B6C3S2Se, neutral Se-on-S antisite (Se_S) in a sheet, 36-atom supercell | HSE (remark: doubtful) | E_vac − E_VBM: 5.11 eV
Cl2CsI2K3 in I4/mmm | GGA-PBEsol | volume per atom: 40.5 Å³ per atom
Al (aluminum), (111)-oriented slab, ~9 Å thick, outermost Al replaced by In | revPBE | electron work function: 3.57 eV
GeMg2O6Si in Cc | HSE06@PBE | computed band gap: 5.47 eV